Calculated properties

cuprite-type Ag2O by r²SCAN0+D4 -> calculated smallest direct gap 2.146 eV [expt.: band gap = 1.4 eV]
ordered Sn0.5Ge0.5S (No. 31) by HSE06@PBE -> calculated smallest direct gap 1.679 eV
SnF2 (No. 92), P41212 starting geometry by HSE06@PBE -> calculated smallest direct gap 4.892 eV
BaAl2HfO6 (No. 123), using the PbAl2HfO6 cell parameters by HSE06@PBE -> calculated smallest direct gap 4.453 eV